a collision-limit estimate on ωB97M(2)//PBE0-D3(BJ) gives the gas-phase reaction SiMe3 → SiMe2 + Me (remark: not checked against measurements) a log10(k∞,max/s⁻¹) at 200 °C of -10.8, a log10(k∞,max/s⁻¹) at 300 °C of -5.7 and a log10(k∞,max/s⁻¹) at 400 °C of -2.2.

ωB97X-D3(BJ) gives gaseous SiH(OMe)⁻ (doublet, anion of: hydrido(methoxo)silicon) a stockholder (Hirshfeld) charge on Si of -0.45 e, a Hirshfeld atomic charge of the terminal H on the Si centre of -0.17 e, a Hirshfeld partial charge on the methoxido ligand of -0.38 e, a Hirshfeld N_α − N_β for the Si atom of 0.84, a Hirshfeld N_α − N_β for the terminal H on the central Si of 0.04 and a Hirshfeld spin density on the methoxy group of 0.11.

r2SCAN + T-matrix and Boltzmann transport gives O_As in cubic boron arsenide (off-centre O configuration, q = +1, n_def = 1 × 10^20 cm^-3, phonon–electron scattering omitted) (remark: this method missed its lab check on dopants that give free carriers) a phonon thermal conductivity degradation (T = 300 K) of 93 % and an excess thermal resistivity at 300 K of 9.2 m K/kW.

ωB97M-V/SMD//B3LYP-D4 with no outer waters and a literature proton hydration energy gives the aqueous equilibrium [Hf(OH)4(H2O)2] + HSO3⁻ + H⁺ ⇌ [Hf(SO3)(OH)2(H2O)3] + H2O (ligand, in any protonation state: sulfite) (remark: not checked against measurements, and ωB97M-V/SMD's mean absolute error on binding constants is 8.1 log units) a log K value for the reaction at 25 °C of 8.7 and a standard Gibbs free energy of reaction at 25 °C of -49.8 kJ/mol.

RPBE ΔSCF on r2SCAN+rVV10 geometries predicts that an F atom (bonded to Ru of the surface) of adsorbed atomic F on Ru(0001), with a quarter layer of O in hcp hollows (2×2) (coverage 0.99 per nm²) (remark: its lab check passed, but had no case like this) has an E_B(F 1s) (E_F = 0, calibrated to one experimental line) of 682.09 eV.

ωB97M-V//ωB97X-D3(BJ) gives gaseous OsH2⁻ (anion of: osmium dihydride) a multiplicity of the most stable spin state of 4.

LAK + Landauer transport gives the (31-42) twin boundary in WC-type WC (remark: the same calculation in r2SCAN missed its lab check on pure metals' clean boundaries) a RA of 7.55 fΩ m², an electron reflection coefficient R (mean) of 61.0 % and a conductance per area from the Landauer formula of 0.08084 ×10¹⁵ S/m².

ωB97M-V/SMD//B3LYP-D4 with 12 explicit outer waters plus a DLPNO-CCSD(T) correction found without them predicts that the deprotonation of aqueous [MoO₂(H₃SiO₄)(OH)(H₂O)₂] to give [MoO₃(H₃SiO₄)]⁻, 2 H₂O and H⁺ (ligand, in any protonation state: silicate) (remark: the same calculation in ωB97M-V/SMD missed its lab check; the method's mean absolute error on like measurements is 1.9 log units) has a pK_a at 25 °C of 2.2.

DFT (r2SCAN) gives an O atom (bonded to 3 In; 2.89 Å from the defect) at an O vacancy holding one H (charge +1; as H on metal; the missing O was bonded to 3 In; nearest metals In at 2.2 Å, In at 2.2 Å, In at 2.3 Å, In at 3.8 Å and In at 3.8 Å) in amorphous In₂O₃ (remark: not checked against measurements; a learned potential made the glass; without the cell's charged background, about 0.2 eV higher per unit of positive charge; with the core hole its sign may differ) an initial-state O 1s core-level shift (CLS) from the mean O binding energy in the defect-free film of -0.19 eV and an initial-state chemical shift of the O 1s XPS binding energy from the same atom's defect-free value of 0.21 eV.

DFT (r2SCAN) predicts that an O atom (bonded to 1 In, 2 Ga and 1 Zn at 1.91 to 2.23 Å) in amorphous InGaZnO4 (cooled at 270 K/ps) (defect-free, quenched sample 7) (remark: such values missed their lab check; a learned potential made the glass) has a nuclear quadrupole coupling constant C_Q of ¹⁷O of -2.03 MHz and a η_Q of 0.80.

DFT (r2SCAN) gives a Ge3≡Ge• dangling bond near the SiO₂/Ge(001) interface (0.7 Å into the Ge from interface 1, total charge 0, reaction: Ge• + H2 → Ge-H + H) (remark: one path at one site in one model; not checked against measurements) a barrier for the forward reaction of 1.54 eV, a reverse activation energy of 0.04 eV and a reaction energy of 1.50 eV.

DFT (r2SCAN) predicts that Al₀.₆₇Sc₀.₃₃N in the flat-layer P6_3/mmc-type hexagonal structure (planarity imposed), 4.17% of cation sites occupied by B (zero external stress, random alloy modelled by one Al₃₀Sc₁₆B₂N₄₈ SQS) (remark: not checked against measurements) has a relative energy with respect to the wurtzite phase of 120.1 meV per formula unit.